Simulation summary

Within AM05, a P-on-N substitution (P_N) (site 7 of 7) in Ga₃Al₄N₇ [R3m, rhombohedral] (with 3.57% phosphorus) is found to have a calculated widest gap near the Fermi level of 1.268 eV and a calculated gap between filled and empty levels of 1.268 eV.
Within HSE12+SOC, the (100) surface of VIr5 [Cmmm] (7.6 Å film) is found to have a work function of 5.27 eV.
Within HSE06, a (010)-oriented Mg₃Au₂Zn₄ surface [C2/m, monoclinic] (6.4 Å thick film) is found to have a calculated band gap of 0.00 eV.
Within r²SCAN+D3(BJ), Pt3S2Se2Te2 [C2/m] is found to have a density of states within about 0.4 eV of the Fermi level of 0.232 states/eV per atom.
Within r²SCAN+rVV10, a (101)-oriented Mn₃Fe₄ surface [I4/mmm, tetragonal] (8.2 Å thick film) is found to have a density of states within about 0.2 eV of the Fermi level of 0.813 states/eV per atom and a spin polarisation near the Fermi level of -57.39 %.
A nanosheet of SnInS₂Br [P2₁/m, monoclinic] (1 ML) was studied in r²SCAN+rVV10, where its electron affinity equals 4.39 eV.
Within PBEsol, a (10-10)-oriented La₆IrCo surface [R-3, rhombohedral] (7.8 Å thick film) is found to have a density of states within about 0.2 eV of the Fermi level of 1.311 states/eV per atom.
Within HSE06, La2Pt4GeSi3 [P-4m2] is found to have a density of states within about 0.4 eV of the Fermi level of 0.403 states/eV per atom.
Within r²SCAN+D3(BJ)+SOC, a neutral Ag vacancy (V_Ag) in Pt₃Ag₂ [R-3m, rhombohedral] (supercell size: 35 atoms) is found to have a density of states within about 0.4 eV of the Fermi level of 0.759 states/eV per atom.
Within HSE06, a (100)-oriented K₂PdTe₂ surface [Immm, orthorhombic] (10.0 Å thick film) is found to have a work function of 3.47 eV.
a (100)-oriented SrNi₂P₂ surface [I4/mmm, tetragonal] (15.6 Å thick film) was studied in HISS (remark: doubtful: it includes the strain energy of another functional's geometry), where its surface energy equals 1.02 J/m².
Within PBEsol, a neutral Au-on-Ag antisite in AuAgCuIn3 [C2/m] (36-atom cell, from the pure elements) is found to have a formation energy of -0.30 eV.
Within r²SCAN+D3(BJ)-ATM+SOC, a (110)-oriented Y₂ZnAl surface [Fm-3m, cubic] (5.0 Å thick film) is found to have a density of states within about 0.2 eV of the Fermi level of 0.951 states/eV per atom.
Within PBEsol+SOC, a (001)-oriented LiUN₂ surface [I4₁/amd, tetragonal] (13.8 Å thick film) (remark: doubtful) is found to have a surface energy of 0.90 J/m².
A (100) film of Co2N (about 8 Å thick, with Cu for the outermost Co) was studied in HSE06, where its calculated band gap equals 0.00 eV.
Within PBEsol, Ti₄NbCN₄ [I4/mmm, tetragonal] is found to have a formation energy of -1.63 eV per atom.